[HSE06] calcium orthostannate (space group Pbam, orthorhombic), cadmium substituting for tin, 1 in 4: substitution energy = 5.87 eV
[PET-OMat-S (machine-learned potential)] C15 Co2Ti (space group Fd-3m, cubic), germanium substituting for titanium, 1 in 8: substitution energy = 0.89 eV
[HSE06] ordered AlP0.625Sb0.375 (space group Amm2, orthorhombic), germanium substituting for phosphorus (site 1 of 4), 1 in 20: substitution energy = 2.05 eV
[PBEsol] Na2Ga2GeSe6 (space group Fdd2), In substituting for Ge, 1 in 4: substitution energy = 0.47 eV
[r2SCAN] CrPt6Ga (space group P4/mmm), Sn substituting for Ga, 1 in 4: substitution energy = 0.43 eV
[LDA] Zr4LaSe8 (space group R-3m, rhombohedral), tellurium substituting for selenium (3-fold site), 1 in 16 (remark: doubtful: it includes the strain energy of another functional's geometry): substitution energy = 0.75 eV
[PET-OMat-S (machine-learned potential)] ordered BeS0.5Se0.5 (space group I-42d, tetragonal), bromine substituting for sulfur, 1 in 8: substitution energy = 1.91 eV
[r2SCAN] güggenite (Cu2MgO3), carbon substituting for oxygen (4-fold site), 1 in 24: substitution energy = 6.18 eV
[N12] SnNi2As (space group Pmmn, orthorhombic), germanium substituting for tin, 1 in 8: substitution energy = 0.23 eV
[r2SCAN+rVV10] chalcopyrite silver aluminium selenide (space group I-42d, tetragonal), cadmium substituting for silver, 1 in 10: substitution energy = 0.84 eV
[PET-OMat-S (machine-learned potential)] LuLiC2O6 (space group R-3, rhombohedral), mercury substituting for lithium, 1 in 4: substitution energy = 4.93 eV
[PBEsol] ScYO2 (space group R-3m, rhombohedral), vanadium substituting for scandium, 1 in 7: substitution energy = 2.49 eV